* La2InGa3Al4 (Amm2, No. 38), +1.6% uniaxial strain along [001], other dimensions held: GGA-PBEsol N(E) within ~0.2 eV of EF 0.500 states/eV per atom, E_strained − E_unstrained 1.787 meV atom⁻¹, longitudinal stress in uniaxial tension (+) or compression (−) 1.551 GPa
* Co4Pd (Immm, No. 71): DFT-LDA N(E) within ~0.2 eV of EF 1.163 states/eV per atom, spin polarization near the Fermi level -73.47 %, maximum spin magnetic moment on a single atom 1.715 Bohr magnetons
* tin triphosphide (Pmm2, No. 25), on the lattice of SnAs3: PBEsol+D3(BJ) N(E) within ~0.2 eV of EF 0.375 states/eV per atom
* BaTeSe2 (P4mm, No. 99), +2% biaxial strain in the (001) plane, other dimensions held: GGA-PBEsol (remark: doubtful: the k-points may have missed a band edge, or a crossing of bands) N(E) within ~0.2 eV of EF 0.071 states/eV per atom
* 1T-tantalum diselenide: DFT-LDA N(E) within ~0.2 eV of EF 0.469 states/eV per atom, Fermi velocity averaged over the Fermi surface 5.954 10⁵ m/s
* V5Ni (Cmmm, No. 65): N12 N(E) within ~0.2 eV of EF 1.286 states/eV per atom
* Ni5AsTe2 (I4/mmm, No. 139): r2SCAN meta-GGA N(E) within ~0.2 eV of EF 0.667 states/eV per atom
* B1 chromium monocarbide, -1.6% biaxial strain in the (110) plane: revTPSS N(E) within ~0.2 eV of EF 0.814 states/eV per atom, Fermi velocity averaged over the Fermi surface 2.568 10⁵ m/s, spin polarization near the Fermi level 57.83 %, maximum spin magnetic moment on a single atom 1.735 Bohr magnetons
* A15 Nb3Rh, +0.75% biaxial strain in the (001) plane: GGA-PBEsol N(E) within ~0.2 eV of EF 0.789 states/eV per atom, E_strained − E_unstrained 2.566 meV atom⁻¹, direction-averaged in-plane stress σip (positive for tension) 3.262 GPa
* LaCu2Si (R-3m, No. 166): rSCAN N(E) within ~0.2 eV of EF 0.566 states/eV per atom, Fermi velocity averaged over the Fermi surface 4.904 10⁵ m/s
* Au2In2B (Immm): DFT-LDA N(E) within ~0.2 eV of EF 0.306 states/eV per atom
* RuIn2 (Fddd, No. 70), at 3 GPa: GGA-PBEsol N(E) within ~0.2 eV of EF 0.126 states/eV per atom